DFT results

With r2SCAN with spin–orbit coupling, we obtain for Na₂Zn(PO₄)(OH) (space group P2₁/c, #14) a spin-orbit-induced spin splitting in the valence band of 0.00 meV, a k-linear spin-splitting coefficient of the valence band of 0.00 eV Å, a conduction-band spin splitting Δ_c of 0.00 meV and a conduction band spin splitting parameter α_c of 0.00 eV Å.
Calculations on C₁₄H₉F₅N₂O₂ (space group P2₁, #4) with r2SCAN with spin–orbit coupling yield a spin-orbit-induced spin splitting in the valence band of 0.00 meV and a conduction-band spin splitting Δ_c of 0.00 meV.
With r2SCAN with spin–orbit coupling, we obtain for PtBe5 (space group F-43m) a spin-orbit-induced spin splitting in the valence band of 40 meV and a conduction-band spin splitting Δ_c of 210 meV.
With r2SCAN with spin–orbit coupling, we obtain for Ba₂NbO₃N (space group Immm, #71) a spin-orbit-induced spin splitting in the valence band of 0.00 meV, a k-linear spin-splitting coefficient of the valence band of 0.00 eV Å, a conduction-band spin splitting Δ_c of 0.00 meV and a conduction band spin splitting parameter α_c of 0.00 eV Å.
With r2SCAN with spin–orbit coupling, we obtain for C14H16O4Se (space group C2/c) a spin-orbit-induced spin splitting in the valence band of 0.00 meV, a k-linear spin-splitting coefficient of the valence band of 0.00 eV Å, a conduction-band spin splitting Δ_c of 0.00 meV and a conduction band spin splitting parameter α_c of 0.00 eV Å.
With r2SCAN with spin–orbit coupling, we obtain for RaGaH₅ (space group P2₁, #4) a spin-orbit-induced spin splitting in the valence band of 1 meV and a conduction-band spin splitting Δ_c of 21 meV.
Calculations on K3Au3As2 (space group R-3m) with r2SCAN with spin–orbit coupling yield a spin-orbit-induced spin splitting in the valence band of 0.00 meV, a k-linear spin-splitting coefficient of the valence band of 0.00 eV Å, a conduction-band spin splitting Δ_c of 0.00 meV and a conduction band spin splitting parameter α_c of 0.00 eV Å.
Calculations on BiScTeO6 (space group P-31c) with r2SCAN with spin–orbit coupling yield a spin-orbit-induced spin splitting in the valence band of 0.00 meV, a k-linear spin-splitting coefficient of the valence band of 0.00 eV Å, a conduction-band spin splitting Δ_c of 0.00 meV and a conduction band spin splitting parameter α_c of 0.00 eV Å.
Calculations on C₁₆H₂₀N₂OS (space group P1̄, #2) with r2SCAN with spin–orbit coupling yield a spin-orbit-induced spin splitting in the valence band of 0.00 meV, a k-linear spin-splitting coefficient of the valence band of 0.00 eV Å, a conduction-band spin splitting Δ_c of 0.00 meV and a conduction band spin splitting parameter α_c of 0.00 eV Å.
Calculations on AgBO2 (space group Cc) with r2SCAN with spin–orbit coupling yield a spin-orbit-induced spin splitting in the valence band of 5 meV, a k-linear spin-splitting coefficient of the valence band of 0.06 eV Å and a conduction-band spin splitting Δ_c of 0.00 meV.
Calculations on Rb₂SiSe₄ (space group C2/m, #12) with r2SCAN with spin–orbit coupling yield a spin-orbit-induced spin splitting in the valence band of 0.00 meV, a k-linear spin-splitting coefficient of the valence band of 0.00 eV Å, a conduction-band spin splitting Δ_c of 0.00 meV and a conduction band spin splitting parameter α_c of 0.00 eV Å.
Calculations on C4H3CuI2N2 (space group P21/c) with r2SCAN with spin–orbit coupling yield a spin-orbit-induced spin splitting in the valence band of 0.00 meV, a k-linear spin-splitting coefficient of the valence band of 0.00 eV Å, a conduction-band spin splitting Δ_c of 0.00 meV and a conduction band spin splitting parameter α_c of 0.00 eV Å.